At the HSE06 ΔSCF on r2SCAN geometries level, the Li_Zn-Vac_O complex in indium gallium zinc oxide InGaZnO4 in P2/m (Ga and Zn ordered in rows, charge +1, on the O site with 1 Zn at 1.98 Å and 3 In at 2.15 to 2.17 Å, atom: Li with 4 O at 1.91 to 1.97 Å, part of the defect) (remark: such values missed their lab check, which had only other elements) shows a Li 1s BE shift referenced to the lithium-on-zinc defect with charge -1 of 0.60 eV.

At the DFT-r2SCAN level, Ti_Hf in ferroelectric orthorhombic HfO2 (spin-polarized, total moment 0 μB at charge state 0 and 1 μB at charge state -1) (remark: this method missed its lab check) shows a (0/-) CTL above the VBM of 3.29 eV and a (0/-) CTL below the CBM of 1.65 eV.

At the DFT-r2SCAN level, H interstitial in amorphous In-Zn-O (In:Zn = 1:2) (156-atom model no. 3, EF = E_CBM, chemical potential from ½H2) (remark: a learned potential made the glass; not checked against measurements; the trap may ionise in a larger cell; includes a lasting rearrangement of the glass) shows a formation energy of the charge -1 defect at its most stable site as an OH group with two electrons trapped alongside of 0.26 eV.

At the HSE06 ΔSCF on r2SCAN+rVV10 geometries level, an N atom (in C8H12HfNO2; bonded to 2 C and Hf) of the adsorbed product of the step O-Hf(C5H5)(NMe2)2* + HCOOH → O-Hf(C5H5)(NMe2)(O2CH)* + HNMe2 (earlier: HfCp(NMe2)3 binds at O-H and loses NMe2 as HNMe2) on α-cristobalite SiO2 (101) with silanol number αOH = 4.9 nm⁻² (single silanols) (at a coverage of 0.61/nm²) (remark: not checked against measurements; the product may have lower forms) shows a XPS N 1s chemical shift referenced to N bonded to 2 C and one Hf in gaseous tris(dimethylamido)cyclopentadienylhafnium of 0.21 eV.

At the r2SCAN+rVV10 level, a surface Mo atom (bonded to O and 10 Mo, and to 2 O of the adsorbate; 1.1 Å below the adsorbate-free surface's top heavy atom) beside reacted acetylacetone (enol) (split into C5H7O2 (on Mo) and H (on Mo)) on Mo(110) with one threefold-site O atom per two top-layer Mo atoms (2×1 periodicity) (at a coverage of 0.89/nm²) (remark: other products may be lower) shows a d_Mo-O of 2.11 Å, a smallest bond length d(Mo–Mo) of 2.65 Å, an upper end of the Mo–Mo bond-length range of 3.21 Å, a closest Mo–O contact distance to the adsorbate of 2.15 Å and a maximum Mo–O bond distance to the adsorbate of 2.17 Å.

At the PBE0-D4//rev-vdW-DF2 level, solid Co(nbd)(C5H5) (molecular crystal, space group C2/c, 8 formula units per primitive cell, an ordered model of a disordered crystal) (remark: the same calculation in rev-vdW-DF2 missed its lab check on differences between like compounds) shows a static sublimation energy without vibrational contributions of 78.6 kJ mol⁻¹, a ΔH_sub(298 K) estimated as ΔE_static − 2RT of 73.6 kJ mol⁻¹ and a D4 contribution to ΔE_sub (static) of 88.0 kJ mol⁻¹.

According to harmonic transition-state theory on r2SCAN+rVV10//rev-vdW-DF2, the H-transfer step from adsorbed C2H4 to the Ru(10-15) surface, C2H4* → CH2CH* + H* (remark: the same calculation in rev-vdW-DF2 missed its lab check on barriers) has a log10 of the rate constant of the forward reaction in s⁻¹ at 200 °C of 8.6, a log10 of the rate constant of the forward reaction in s⁻¹ at 300 °C of 9.4, a log10 of the rate constant of the forward reaction in s⁻¹ at 400 °C of 10.0, a lg(k_rev/s⁻¹) at 300 °C, site-normalised, unit coverages of 6.4 and a log₁₀ of the surface reaction probability per collision from the gas phase at 300 °C of 0.0.

At the DFT-PBEsol level, the band of the O-H stretch of hydrogen-bonded OH bonded to three Al (one mode per cell) on a-Al2O3 (7.2 OH/nm²) (1.1 nm² per periodic cell) (remark: one small patch, and a learned potential made the glass) shows a mean bond distance of the stretching bonds of 1.112 Å.

At the ωB97M(2)//PBE0-D3(BJ) level, the gas-phase reaction TiCp(NMe2)3 → Ti(NMe2)3 + Cp (remark: not checked against measurements) shows a DH_298 (bond dissociation enthalpy) of 364.3 kJ mol⁻¹.

At the ωB97X-D3(BJ) level, gaseous Al(O2CH)⁻ (doublet, rearranged, anion of: (formato)aluminium) (remark: the ion is at best metastable) shows a zero-point energy EZP of 0.617 eV, a minimum harmonic frequency ω_min of 96 cm-1 and a highest harmonic vibrational frequency of 2926 cm-1.

At the HSE06 on r2SCAN geometries level, an In atom (with a share of the trapped electrons; neighbours O at 2.11, 2.13 and 2.17 Å; nearest metal In at 2.80 Å; 3.19 Å from the defect) at an O vacancy holding one H (charge -1; as H on metal; the missing O was bonded to 1 In, 1 Ga and 2 Zn; nearest metals Zn at 1.9 Å, Ga at 1.9 Å, Zn at 2.4 Å, In at 3.2 Å and Ga at 3.4 Å) in In-Ga-Zn oxide (amorphous, 3:1:2 metal atomic ratio) (remark: such values missed their lab check, which had only other elements; a learned potential made the glass; it may ionize in a larger cell; metals trap two of the electrons, and in HSE06 such forms are almost never as stable as charge +1) shows a quadrupole coupling constant C_Q of ¹¹⁵In of 371 MHz and a ηQ of 0.19.

According to DFT-HSE06, C_O in zinc oxide ZnO (charge 0, spin 1, about C1 symmetry, nucleus: Zn with 3 O at 1.96 to 2.01 Å and 1 C at 2.01 Å, 2.01 Å from the atom with the most spin) (remark: the isotropic part lacks core polarization) has a ⁶⁷Zn principal hyperfine coupling constant (smallest in magnitude) of 17.2 MHz, a middle ⁶⁷Zn A-tensor principal value (ordered by magnitude) of 18.8 MHz and a ⁶⁷Zn principal hyperfine coupling constant (largest in magnitude) of 32.7 MHz.

At the ωB97X-D3(BJ) level, the transition state of the gas-phase oxidative addition CoCp(CO) + SiH2Cl2 → Co(SiH2Cl)CpCl(CO) (triplet path) shows a bond-breaking Si···Cl distance of 2.27 Å, a Mayer bond order of the breaking Si–Cl bond of 0.66, a length of the forming Co–Si bond of 2.34 Å, a Mayer bond index for the forming Co-Si bond of 0.56, a length of the forming Co–Cl bond of 2.41 Å and a Mayer bond index for the forming Co-Cl bond of 0.50.

At the PBEsol on HSE06 geometries level, F_O in monoclinic ZrO2 in P2_1/c (charge 0, spin 1/2, on the O site with 3 Zr at a mean 2.09 Å, about C1 symmetry, nucleus: Zr with 7 O at 2.06 to 2.25 Å, 3.41 Å from the atom with the most spin) shows a net spin within the atom's Voronoi cell of 0.041 electrons.

According to transition-state theory on HSE06-D3(BJ)//r2SCAN+rVV10 with a ωB97M-V cluster correction, the reaction SiHCl3(g) → SiCl3* + H* (dissociative adsorption) at the two atoms of one dimer (bare Si and bare Si) on otherwise Cl-covered Si(001)-2×1 (2.36 nm² cell) (remark: r2SCAN+rVV10 missed its lab check on barriers) has a log10 of the first-order rate constant in s⁻¹ for barrier crossing from the adsorbed state at 800 °C of 8.0 and a log10 of the first-order rate constant in s⁻¹ for barrier crossing from the adsorbed state at 1000 °C of 8.6.

At the ωB97M-V/SMD//B3LYP-D4 level, the second intermediate in the aqueous cleavage of the Si-O bond of Si(OSiH3)F2-OSiH3 (a cluster model of SiO2) by H2PO4⁻ (3 further explicit waters, etchant at 1 mol/L, associative path; at this point: adduct) shows a Wiberg bond order between the central Si and the leaving O of 0.58, an IAO partial charge of the central Si of 1.89 e and a leaving O atom charge (IAO) of -1.02 e.

According to ωB97M-V//ωB97X-D3(BJ), the gas-phase dissociation Si(O)MeF⁻ → Si(O)Me + F⁻ (remark: not checked against measurements) has a dissociation energy D_0 of 3.78 eV.

At the DFT-r2SCAN level, an In atom (neighbours O at 2.05, 2.15, 2.17 and 2.30 Å; H at 1.86 Å; nearest metal Zn at 3.42 Å; 1.86 Å from the defect) at an O vacancy holding one H (charge +1; as H on metal; the missing O was bonded to 2 In and 1 Ga; nearest metals In at 2.0 Å, In at 2.2 Å, Ga at 2.9 Å, In at 3.3 Å and In at 3.9 Å) in In-Ga-Zn oxide (amorphous, 4:1:1 metal atomic ratio) (remark: not checked against measurements; a learned potential made the glass; includes a lasting rearrangement of the glass; without the cell's charged background, about 0.2 eV higher per unit of positive charge; with the core hole its sign may differ) shows an initial-state chemical shift of the In 1s binding energy from its mean in the defect-free film of 0.15 eV and an initial-state chemical shift of the In 1s XPS binding energy from the same atom's defect-free value of 0.32 eV.

At the DFT-r2SCAN level, an O atom (bonded to 3 In at 2.03 to 2.10 Å) in amorphous In-Ga-Zn oxide (In:Ga:Zn = 1:4:1) (defect-free, quenched sample 2) (remark: such values missed their lab check; a learned potential made the glass) shows a C_Q(¹⁷O) of 6.25 MHz and a ηQ of 0.20.

According to r2SCAN+rVV10, the ligand transfer F* + Al(CH3)3 → CH3* + AlF(CH3)2, which hands CH3 to a top Ga atom (originally bonded to 5 F) on 5-fold site on the GaF3(01-12) surface (2.01 nm² slab cell) has a new C–Ga bond length in the product of 1.94 Å.

At the DFT-PBEsol level, Ca-substituted m-phase Hf0.5Zr0.5O2 (P21/c) with a Ca cation fraction of 6.25% and a compensating O-vacancy fraction of 3.12% (epitaxial constraint: polar phase (001), biaxial strain -2%, orientation of lowest energy for this phase, 1 SQS, Hf15Zr15Ca2O62) (remark: not checked against measurements) shows a shortest axis of the pseudocubic unit cell of 4.939 Å, an intermediate pseudocubic lattice constant of 5.144 Å and a longest pseudocubic axis of 5.376 Å.

At the LAK ΔSCF on r2SCAN geometries level, a Ti atom (bonded to 5 N at 2.05 to 2.13 Å; 2.2 Å from the defect's centre; 2.0 Å into the electrode from the electrode's outer plane) at an N vacancy (4.3 Å into the electrode from the electrode's outer plane) in a stack of amorphous HfO2 between TiN(001) electrodes with 5.2 more O per nm² (remark: atoms' shifts narrowly missed their lab check; one small model of the interface; the stack has a lower, rebuilt form; includes a wider rearrangement of the stack) shows a Fermi-level-referenced Ti 2p3/2 binding energy (calibrated with one measured line) of 454.73 eV and a Ti 2p core-level shift relative to the mean binding energy inside the defect-free electrode of -0.20 eV.

At the DFT-r2SCAN level, an O vacancy in a stack of orthorhombic Hf0.5Zr0.5O2 sandwiched between TiN(111) electrodes with an O excess of 5.6 nm⁻² (mixed Ti/Zr site (3 Ti, 1 Zr), 1.3 Å from the electrode's outermost plane at interface 2, 6.3×10¹³ cm⁻²) (remark: one site in one model) shows an electrons donated by the defect to the electrode (Bader) of 0.81 and a shortest Ti-Ti distance across the vacancy of 3.03 Å.

According to HSE06 (relaxed in HSE06), a-In-Ga-Zn-O (In:Ga:Zn = 2:2:1) containing an F_i defect (fluoride when the charge is -1, with F bonds of 2.18 Å to In, 2.22 Å to Ga and 2.46 Å to a second In, Fermi level at the CB minimum, μ_F taken from ½F2) (remark: a learned potential made the glass; not checked against measurements; one site in one model) has an E_f (q = -1) of -3.24 eV.